Simulation summary

According to MACE-MPA-0 (machine-learned potential), ordered Hf₀.₂₅Zr₀.₇₅N (Pm3̄m) has a longitudinal speed of sound in a polycrystal of 6.979 km/s, a transverse speed of sound in a polycrystal of 3.785 km/s and an elastic Debye temperature of 547.9 K.

According to DFT-r2SCAN, InAlPSb (R3m) has a volume of 27 Å³/atom.

At the PBE+D3(BJ) level, Nb₂S₂SeTe (P3m1) shows a density of 6.081 g/cm³, a mean distance to the nearest neighbour of 2.563 Å, a lattice constant a of 3.396 Å, a lattice constant c of 12.48 Å and a mean distance from the Nb site to its 6 nearest neighbours of 2.583 Å.

At the PBE+U level, CrNiO₆Ti₂ (R3) shows a largest spin moment on one atom of 3.290 μB.

At the LDA+U level, FeO₆RuSb₂ (R3) shows a magnetic moment of 0.4 μB/atom.

At the WC level, H₃KMn (Pm3̄m) (ferromagnetic) (remark: doubtful) shows a density of states within about 0.4 eV of the Fermi level of 0.337 states/eV per atom and a spin polarisation near the Fermi level of -63.06 %.

According to GFN1-xTB (tight binding), ordered In₀.₆Ga₀.₄N (Cm) has an elastic Debye temperature of 337.0 K.

At the PBEsol0 level, antifluorite potassium selenide shows a theoretical band gap of 3.8 eV.

According to DFT-r2SCAN, Ru₂TaTi (P4/mmm) (constrained to the TiWRu₂ lattice) has a density of states within about 0.2 eV of the Fermi level of 0.744 states/eV per atom and a mean Fermi velocity of 4.200 10⁵ m/s.

According to HSE06@PBE, a sheet of MoSSe (+2.4% biaxial strain in its plane) has an electron affinity of 3.8 eV.

At the PET-OMat-S (machine-learned potential) level, Si3Ge3N8 (Pm) shows a volume of 12 Å³/atom.

At the EAM (force field) level, PtAu7 (Fm-3m) shows a longitudinal speed of sound in a polycrystal of 3.238 km/s, a transverse speed of sound in a polycrystal of 1.205 km/s and an elastic Debye temperature of 159.2 K.

At the PET-OMAD-S (machine-learned potential) level, a two-dimensional structure of WSe₂ (tungsten diselenide) (remark: without LO-TO splitting) shows a highest zone-center phonon of 306 cm-1.

At the PBE+U level, F₇FeGaTl₂ (Imma) shows a volume of 16 Å³/atom.

At the DFT-PBEsol level, a sheet of Hf2ZrSe6 (+1.5% biaxial strain in its plane) shows an electron effective mass of 0.35 m_e.

At the PET-OMat-S (machine-learned potential) level, CoMn₂Ni₁₂Pt (I4/mmm) shows a lowest optical phonon at the zone centre (negative if imaginary) of 111.5 cm⁻¹.